Calculated properties

At the DFT (r2SCAN) level, Mo6Cr7 [R-3m] shows an E_f of 0.26 eV per atom.

At the SCAN level, the (001) surface of RhGa4 [P-421c] (13.0 Å film) shows an electronic DOS in a window of about ±0.2 eV centered on the Fermi energy of 0.270 states/eV per atom.

At the rev-vdW-DF2 level, rhombohedral NiAgAl3 [R3m, no. 160] shows an electronic DOS in a window of about ±0.2 eV centered on the Fermi energy of 0.456 states/eV per atom.

At the DFT (PBEsol) level, a trigonal BaCaZn2Sn2(11-20) slab [P-3m1, no. 164] (4.7 Å thin film) shows an E_surf of 0.75 J m⁻².

According to hybrid DFT (HSE06), a tetragonal AgIn2Sn2(110) slab [I4mm, no. 107] (11.5 Å thin film) has an electronic DOS in a window of about ±0.2 eV centered on the Fermi energy of 0.382 states/eV per atom.

At the hybrid DFT (HSE06) level, a monoclinic MgLa2Y(100) slab [C2/m, no. 12] (13.1 Å thin film) shows a WF of 3.01 eV.

At the DFT (LDA) level, orthorhombic Zr6AlGaN2 [Amm2, no. 38] shows an electronic DOS in a window of about ±0.4 eV centered on the Fermi energy of 0.624 states/eV per atom.

At the DFT (r2SCAN) level, the neutral selenium vacancy (site 8 of 8) in monoclinic TaWMo2Se8 [Cm, no. 8] (24-atom cell, chemical potentials of the pure elements) (remark: doubtful: it includes the strain energy of another functional's geometry) shows an E_f of 2.73 eV.